First-principles data

Mo substituting for Al at the coincidence interface of RuAl(110) with O-terminated α-quartz SiO2(0001), one solute atom per 1.26 nm², matched at 10:6 surface cells, rotated by 0°, SiO2 strained by 1.1% and -1%; RPBE (remark: not checked against measurements; an idealized interface, with no sites tried inside the SiO2; the partner has distorted; the host has moments that may be an artifact; the interface was relaxed in a higher electronic state); solute binding energy at the most stable site relative to a substitutional site in bulk RuAl, negative if bound: 0.42 eV
Mn_Al substitution at the CSL Σ9 (221)[1-10] symmetric tilt boundary in RuAl (CsCl structure), solute concentration at the boundary of 1 atom/0.80 nm²; PBEsol (remark: not checked against measurements); solute binding energy at the most stable site relative to a substitutional site in bulk RuAl, negative if bound: 0.07 eV